Computed values

[vdW-DF-cx] TiSnTe₄ (P2/m, #10): N(E) within ~0.2 eV of E_F = 0.526 states/eV per atom